Calculated properties

## gas-phase dissociative electron attachment e⁻ + V(OH)(OEt)3 → V(OH)(OEt)2⁻ + OEt
B2GP-PLYP-D3(BJ)//ωB97X-D3(BJ) results
remark: not checked against measurements; a structure keeps a stray imaginary mode
thermochemical threshold at 0 K: 2.97 eV

## β-Ga₂O₃:Ti (C2/m, [Ti] = 6.3×10²⁰ cm⁻³, on 1.67% of Ga sites), neutral dopant in a periodic supercell, site coordinated by 6 O, undoped r2SCAN lattice parameters, without SOC
TASK on r²SCAN geometries results
remark: not checked against measurements
calculated band center of the majority-spin Ti d states within the gap relative to E_VBM: 3.95 eV
calculated bottom of the majority-spin Ti d level in the gap, above the valence band edge: 3.95 eV
calculated top of the majority-spin Ti d level in the gap above the valence band edge: 3.95 eV
filling of the majority-spin Ti d level in the gap: 98 %
Ti character of the majority spin in-gap Ti d level: 89 %

## the aqueous cleavage of the Si-Si bond of Si(OH)3-SiH2PH2 (a cluster model of phosphorus-doped silicon) by HF, 3 further explicit waters, etchant at 1 mol/L, associative path
LC-ωPBE-D3(BJ)/SMD//B3LYP-D4 results
remark: this method missed its lab check
free energy of the product complex with respect to the isolated reactants at 25 °C: -95.1 kJ mol⁻¹

## dissociation of adsorbed Si₃H₈ into adsorbed SiH₃SiHSiH₃ and adsorbed H on Ni-terminated δ-Ni₂Si(100), axes ordered b < a < c, at a PF₃ precoverage of 2.9 nm⁻², surface cell area 1.05 nm²
harmonic transition-state theory on RPBE//rev-vdW-DF2 results
remark: the layer rearranges into a higher form than its reference, and a lower one may exist; an adsorbate has partly split; it may split as it lands
log10 k_f(200 °C) in s⁻¹: 12.3
log10 k_f(300 °C) in s⁻¹: 12.5
log10 k_f(400 °C) in s⁻¹: 12.6

## Ni substitution for Si at the Si-terminated NiSi₂(111) ∥ N-terminated TiN(111) CSL interface, interface area per antisite atom 0.88 nm², commensurate at 7:12 surface cells, 10.9° twist, TiN strains -2.8% / -2.8%
PBEsol results
remark: the same calculation in r2SCAN missed its lab check; an idealized interface, with no sites tried inside the TiN; the conductor would break within itself first; the fracture surfaces are metastable
Rice–Wang ΔW_sep per antisite atom (NiSi₂ fracture surface, < 0 embrittling): -0.69 eV

## cubic Y2O3 (space group Ia-3), vacancy of O next to a vacancy of Y, charge 0, spin 1/2, on the Y site with 6 O at a mean 2.28 Å, about C1 symmetry, nucleus: O with 3 Y at 2.12 to 2.22 Å, 3.28 Å from the atom with the most spin
PBEsol on HSE06 geometries results
remark: this charge is never the stable one; the sign means little, as η is near 1
electric quadrupole interaction constant eQV_zz/h of O-17: -2.01 MHz

## reaction Ru(EtCp)2* + O* → Ru(EtCp)* + cyclo[C(CH2CH3)(O)CHCHCHCH]* on Ru(10-15) precovered with 5.9 O per nm², surface cell area 1.69 nm²
rev-vdW-DF2 results
remark: this method missed its lab check on clean surfaces' barriers; the layer rearranges into a higher form than its reference, and a lower one may exist; an adsorbate's ring lies on the surface, and has nearly left its metal; an adsorbed state may be short-lived; the search may have missed a lower arrangement of the layer; only an estimate, as no saddle converged
barrier height from the separately adsorbed reactants: 2.25 eV

## adsorbate-free Cu(111), band of the N-H stretch of NH bonded to C and two Cu (one mode per cell) at the reacting site after the step aniline → NHPh* + H* (aniline dissociates at a bond to H), cell area 0.9 nm²
PBEsol results
remark: not checked against measurements; the product may have lower forms
out-of-plane IR intensity per cell: 0.8 km/mol

## wurtzite GaN (space group P63mc), Ge on Ga's site next to Zn on Ga's site, in its lowest form at each charge
HSE06 results
remark: not checked against measurements
ΔE_f (q = 0) at a hydrostatic volume change ΔV/V_0 = -1.5%: 8 meV
ΔE_f (q = 0) at a hydrostatic volume change ΔV/V_0 = +1.5%: -8 meV
ΔE_form (-2% biaxial strain, (001) plane, q = 0): 13 meV
ΔE_form (+2% biaxial strain, (001) plane, q = 0): -28 meV
strain-induced shift in formation energy for the lowest-energy defect orientation, uniaxial stress along [100], -1% strain, q = 0: 1 meV
strain-induced shift in formation energy for the lowest-energy defect orientation, uniaxial stress along [100], +1% strain, q = 0: -8 meV

## CuAu-ordered Ga₀.₅Al₀.₅As, Rh dopant on an Al site (Rh_Al), ordered alloy
DD-RSH-CAM results
remark: less sure for a partly filled d or f shell
(+/0) level relative to the valence band maximum: 0.45 eV
(+/0) level's depth below the conduction band minimum: 1.57 eV
(0/-) level relative to the valence band maximum: 0.78 eV
(0/-) level's depth below the conduction band minimum: 1.23 eV

## corundum (alumina), C–Cu defect pair (C_O–Cuᵢ), charge 0, spin 1/2, about C1 symmetry, nucleus: Cu with 1 C at 1.91 Å, 5 O at 2.04 to 2.10 Å and 2 Al at 2.21 to 2.23 Å, part of the defect and with the most spin
HSE06 results
remark: transition-metal guests' couplings missed their lab check; the orbital term is left out, and may be large
anisotropic part (A∥ − A_iso)/2 of the ⁶³Cu hyperfine interaction: 186 MHz

## copper cluster (n = 4) on a bare IrO₂(110) substrate, most stable cluster geometry obtained, surface reaction not included
PBEsol results
remark: the same calculation in r2SCAN+rVV10 missed its lab check; may include a change of the surface itself; the thin slab distorts
binding energy per atom relative to isolated adatoms (positive = bound): 0.54 eV
E_(N−1) + E_1 − E_N (adsorbed clusters and isolated adatom): 1.01 eV

## beta-gallium oxide (space group C2/m, No. 12), Fe–Si defect pair (Fe_Ga–Si_Ga), most stable configuration of each charge state
r2SCAN results
remark: the supercell may bias an open shell's anisotropy; not checked against measurements
minimum principal component of the elastic dipole tensor for q = 0 (positive = expansive): -2.5 eV
second-largest principal component of the elastic dipole tensor for charge state 0 (positive if the defect expands the lattice): 0.5 eV
elastic dipole tensor, max. principal value (q = 0, > 0 for expansion): 2.0 eV

## amorphous SiO₂ with a surface OH density of 4.1 nm⁻², band of the rock of CH3 bonded to C (mixed with the rock of CH2 bonded to C and O; the highest in wavenumber of 3 such; one mode per cell) at the reacting site after the step O-H* + SiMe3(OEt) → O-SiMe2(OEt)* + CH4, cell area 1.5 nm²
r²SCAN+rVV10 results
remark: not checked against measurements; one small patch, and a learned potential made the glass; the product may have lower forms
out-of-plane IR intensity per cell: 4.9 km/mol

## monoclinic ordered Ga₀.₁₂₅Al₀.₈₇₅N (space group Cm, No. 8), Li dopant on an Al site (Li_Al), atomically ordered alloy, substitution at the 2a Wyckoff site, 4 neighbouring N atoms, average site–N distance 1.90 Å
HSE06 results
remark: a lower state may be missing
photoluminescence linewidth at 300 K for recombination of a conduction-band electron with the defect in charge state -1: 0.61 eV

## adsorbate-free Pd(111), surface Pd atom (bonded to 9 Pd, and to F of the adsorbate; level with the adsorbate-free surface's top heavy atom; one of 6 alike) beside reacted XeF2 (split into Xe (on Pd) and 2 × F (on Pd)), surface coverage 0.95 nm⁻²
r²SCAN+rVV10 results
remark: other products may be lower
length of the shortest palladium–palladium bond: 2.67 angstrom
longest Pd–Pd bond: 2.85 angstrom
bond length between surface Pd and adsorbate F: 2.21 angstrom

## Hf on Si's site near the interface of monoclinic HfO2(001) on amorphous SiO2, at a depth of 1.6 Å in amorphous SiO₂ from interface 2, 4-fold coordinated by O
HISS results
remark: one site in one model; includes a wider rearrangement of the stack; its depth differs with its charge; the same calculation in HSE06 missed its lab check
Hubbard U of the defect level, U_eff, with q = 0 as the middle charge state: 6.19 eV

## wurtzite ZnO (space group P63mc), Ga on Zn's site next to a vacancy of O, net spin 1 μB at charge +2 and 0 μB at charge +1
HISS results
remark: one charge is never the lowest (negative U); the pair isn't bound at some charges; such values missed their lab check
vertical emission energy for radiative electron capture at charge state +2: 0.75 eV
vertical optical transition energy for electron ionization at q = +1: 3.28 eV
vertical emission energy for radiative hole capture at charge state +1: 0.18 eV
vertical excitation energy from the VBM to the defect level, initial charge state +2: 2.71 eV

## Aurivillius-phase SrBi2Ta2O9 (space group Cmc21), Mn on Sr's site, with the pure elements as reservoirs
r²SCAN with HSE06 band edges results
remark: not checked against measurements
energy of defect formation with the Fermi level at the gap centre: 4.07 eV
favored charge state for the Fermi level at the gap center: 0.00 e

## ordered Hf₀.₅Zr₀.₅O₂ (space group Pc, No. 7), C–F defect pair (C_O–F_O), polar orthorhombic phase, Hf and Zr in alternate (001) planes, charge -2, spin 1/2, on the O site with 1 Hf and 2 Zr at a mean 2.11 Å and the O site with 2 Hf and 2 Zr at a mean 2.19 Å, about C1 symmetry, nucleus: Hf with 7 O at 2.03 to 2.26 Å, 3.38 Å from the atom with the most spin
r²SCAN on HSE06 geometries results
spin density integrated over the atom's Voronoi cell: 0.022 electrons

## gas-phase ligand-exchange reaction Hf(CH₃)₃Cl + Al(CH₃)₃ → Hf(CH₃)₄ + Al(CH₃)₂Cl
r²SCAN-D4//ωB97X-D3(BJ) results
remark: not checked against measurements
298 K reaction enthalpy: 41.9 kJ mol⁻¹

## the gas-phase abstraction GeH4 + F → GeH3 + HF
CCSD(T)//ωB97X-D3(BJ) results
298 K reaction enthalpy: -205.9 kJ mol⁻¹

## γ-InSe (R3m) with N on 2% of the Se sites (3.4×10²⁰ cm⁻³), bulk layered crystal, periodic array of neutral dopants, site beside 3 In (in its layer's lower half, along z), at the undoped r2SCAN+rVV10 lattice, site symmetry 3m
r²SCAN+rVV10 results
remark: not checked against measurements; another form is close in energy, and other methods may prefer it
stress-free strain perpendicular to c: -0.231 %
doping-induced linear strain coefficient β (ε = βN): -7.33 Å³
calculated band gap change due to dopant-induced lattice strain alone: 0.020 eV

## bare MgO(100), ordered monolayer of the thiol C4H10S (R-SH → RS* + H*, R = butyl, H* on a surface anion), 3.79 molecules per nm², 1 per cell
rev-vdW-DF2 results
remark: this kind of calculation missed its lab check; such changes were mostly too negative; protons moved, so the layer isn't quite the equation's product
ΔΦ (vacuum level shift, no band bending): -1.03 eV

## HfO2/SiO2 on Si0.75Ge0.25(001) strained to Si, O atom (bonded to 2 Si at 1.64 Å with an angle of 138°; 2.5 Å from the defect's centre; 0.1 Å into the Si0.75Ge0.25 from the Si0.75Ge0.25/SiO2 interface at the channel's lower face) at interstitial H (charge 0; spin moment 1 μB; 1.4 Å into the amorphous SiO2 from the Si0.75Ge0.25/SiO2 interface at the channel's lower face) in a stack
PBEsol ΔSCF on HSE06 geometries results
remark: atoms' shifts narrowly missed their lab check; one small model of the interface; the alloy is an ordered stand-in; the mean of any spin-split line; includes this model's interface dipole
O 1s XPS peak shift on the binding-energy scale, measured from the mean position inside the defect-free amorphous SiO₂ covering the top of the channel: -1.16 eV

## zinc-blende InSb (space group F-43m), interstitial K
r²SCAN+rVV10 results
Bader charge of the K atom in charge state +1: 0.66 e

## reaction Mo((CH3)3CN)2(N(CH3)2)2* + O* → Mo(CH3C(CH2)(CH3)N)((CH3)3CN)(N(CH3)2)2* + OH* on Mo(321) precovered with 7.8 O per nm², surface cell area 1.67 nm²
harmonic transition-state theory on optB88-vdW//rev-vdW-DF2 results
remark: the same calculation in rev-vdW-DF2 missed its lab check on clean surfaces' barriers; the layer rearranges into a higher form than its reference, and a lower one may exist; it may split as it lands; may be too fast, as any rise to the separated fragments isn't counted
log10 of the forward rate constant in s⁻¹ at 200 °C, per site at unit coverages: -2.5
log10 of the forward rate constant in s⁻¹ at 300 °C, per site at unit coverages: 0.0
log10 of the forward rate constant in s⁻¹ at 400 °C, per site at unit coverages: 1.8

## wurtzite aluminum nitride, Mo dopant on an Al site (Mo_Al), net magnetization 2 μB (q = +1), 1 μB (q = 0)
HSE06 results
remark: the spin is unsure; such values missed their lab check
photoluminescence linewidth at 0 K for recombination of a conduction-band electron with the defect in charge state +1: 0.47 eV
luminescence band width at 0 K for capture of a hole by the defect with charge 0: 0.48 eV

## reaction Rh(EtCp)(chd)* → Rh(cyclo[CH2CHCHCHCHCH])(EtCp)* + H* on Rh(111) precovered with 10.2 H per nm², 1.57 nm² cell, chd: 1,3-cyclohexadiene
rev-vdW-DF2 results
C-H bond length in the transition state (breaking bond): 1.51 angstrom
abs(ν_imag) at the TS, rigid slab: 862 1/cm
q_ads(TS), net Bader charge: 0.20 e
zero-point energy contribution to the forward activation barrier: -0.16 eV

## cubic ordered In₀.₂₅Al₀.₇₅P (space group P4̄3m, No. 215), Br dopant on a P site (Br_P), ordered alloy
HSE06 results
remark: a further charge may be stable
most positive stable charge: 2 e
lowest stable charge state: 0.00 e

## a-Ga-Zn-O (cation ratio Ga:Zn = 1:1), O atom (bonded to 4 Zn at 1.94 to 1.99 Å), pristine, quenched model 7
LAK on r²SCAN geometries results
remark: such values missed their lab check; a learned potential made the glass
¹⁷O C_Q: 0.74 MHz

## fluorinated (1̄11) face of monoclinic-phase HfO₂ carrying 18.3 fluorine atoms per square nanometer, surface Hf atom (bonded to 3 O and 4 F, and to F of the adsorbate; 2.0 Å below the adsorbate-free surface's top heavy atom) beside reacted SF4 (split into F3S (with no bond to the surface) and F (on Hf)), surface coverage 0.76 nm⁻²
r²SCAN+rVV10 results
remark: the surface is metastable, as it has a lower form; other products may be lower
min. Hf-O bond distance: 1.98 angstrom
largest bond length d(Hf–O): 2.28 angstrom
min. Hf-F bond distance: 2.05 angstrom
largest bond length d(Hf–F): 2.45 angstrom
bond length between surface Hf and adsorbate F: 2.04 angstrom